Computed values

| formula | symmetry | theory | result |
|---|---|---|---|
| Na₂O₉P₂U | Pna2₁, No. 33 | HSE06 | calculated least direct gap 4.31 eV; calculated band gap with spin-orbit coupling 4.08 eV; calculated least direct gap with spin-orbit coupling 4.08 eV |
| beta-tellurium(I) iodide | - | r2SCAN+rVV10 shifted to the HSE06 gap | refractive index at 589 nm (along c) 3.90; refractive index at 589 nm (perpendicular to the bc plane) 5.03; refractive index at 589 nm (along b) 5.71 |